According to r2SCAN, a neutral Na vacancy defect in monoclinic WCoLaNaO6 (P2_1/m, no. 11) (40-atom cell) has a total magnetization of the cell of 13 μB and a largest atomic spin magnetic moment of 2.770 μB.